With DFT-r2SCAN, we obtain for Y$_{2}$O in Fddd, #70 a calculated E$_{g}$ of 0.00 eV.
Calculations on In substituting for Au in Pt2Au2Cu3 in P-1 (1 in 8) with DFT (LDA) yield a DOS within ~0.4 eV of E$_{F}$ of 0.417 states/eV per atom.
Calculations on Si$_{Al}$ (site 2 of 2) in Al$_{4}$BaO$_{7}$ in C2/c, #15 (1 in 8) with DFT-HSE06 yield a calculated maximum bandgap in the neighbourhood of the Fermi energy of 4.851 eV and a calculated E$_{LUMO}$ − E$_{HOMO}$ of 0.000 eV.
With DFT-HSE06, we obtain for a (110)-cut slab of Bi$_{3}$SbS$_{6}$ (about 8 Å thick (on the ordered crystal's own axes), with O for the outermost S) an ionization potential (IP) of 5.34 eV.
With DFT-PBEsol, we obtain for Pt$_{3}$CoSe$_{6}$ in R$\bar{3}$, #148 an average volume per atom of 19.5 Å^3/atom.
Calculations on CrSbS3 in Pnma with HSE12 yield a net magnetization of 0.60 Bohr magnetons per atom.
Calculations on Ge$_{Ti}$ (14-fold site) in omega-phase Ti (1 in 36) with DFT-HSE06 yield a DOS within ~0.4 eV of E$_{F}$ of 0.612 states/eV per atom.
With DFT-PBEsol, we obtain for BiMnCuSe$_{3}$ in P2$_{1}$/m, #11 (remark: not the ground state) an average volume per atom of 21.2 Å^3/atom.
With MACE-MPA-0 (machine-learned potential), we obtain for CdPbO3 in R-3 an isotropic shear modulus μ (Hill approximation) of 38.36 GPa, an E$_{Hill}$ of 103.6 GPa, an elastic stiffness constant C$_{11}$ of 205.7 GPa, an elastic stiffness constant C$_{12}$ of 113.6 GPa, an elastic stiffness constant C$_{13}$ of 76.33 GPa and an elastic stiffness constant C$_{33}$ of 134.2 GPa.
Calculations on Fe$_{4}$ScP$_{2}$ in P4$_{2}$/mnm, #136 with DFT-r2SCAN (remark: doubtful: it includes the strain energy of another functional's geometry) yield a ΔH$_{f}$ of -0.53 eV/atom.
With DFT-r2SCAN, we obtain for Cu$_{Pd}$ in AgPd$_{2}$V in P4/mmm, #123 (1 in 16) a length of lattice vector a of 2.759 Å, a cell length c of 7.823 Å, a mean dopant-site bond length (CN = 12) of 2.736 Å and a change in average atomic volume of -0.611 %.
With r2SCAN+SOC, we obtain for a (110) slab of NbHfN$_{2}$ in Pbcm, #57 (8.0 Å film) a calculated E$_{g}$ of 0.00 eV.